{"formula": "RbLiHfF6", "sg": "P312", "case": "with the lattice vectors of RbLiTiF6", "xc": "HSE06 hybrid DFT", "computed direct gap E_g,dir [eV]": 9.698}
{"formula": "Hf2FePtSb2", "sg": "I-42d", "case": "(001) plane strained biaxially by +2.4%", "xc": "ωB97X", "computed direct gap E_g,dir [eV]": 5.427}
{"formula": "ferroelectric LiTaO3", "sg": "R3c", "case": "[0001]–[11-20] shear strain: +3.38%", "xc": "PBEsol0", "computed direct gap E_g,dir [eV]": 5.994, "measured": "unstrained LiTaO3 (R3c): smallest direct gap 4.9 eV (298 K)"}
{"formula": "Ga6S2OSe6", "sg": "Imm2", "xc": "r2SCAN meta-GGA", "computed direct gap E_g,dir [eV]": 2.128}
{"formula": "HfW2S8", "sg": "P-3m1", "xc": "PBE0", "computed direct gap E_g,dir [eV]": 2.056}
{"formula": "TiPt2S2Se4", "sg": "Cm", "case": "[100]–[010] shear strain: +3%", "xc": "HSE06+D3", "computed direct gap E_g,dir [eV]": 1.210, "E_strain [meV per atom]": 2.637, "stress in shear [GPa]": 1.358}
{"formula": "Ba2InGaO5", "sg": "Cm", "case": "(001) plane strained biaxially by -0.5%", "xc": "HSE06 hybrid DFT", "computed direct gap E_g,dir [eV]": 3.792}
{"formula": "C8H10", "sg": "P21/c", "case": "under an applied pressure of 2 GPa", "xc": "HSE06+D3", "computed direct gap E_g,dir [eV]": 5.162}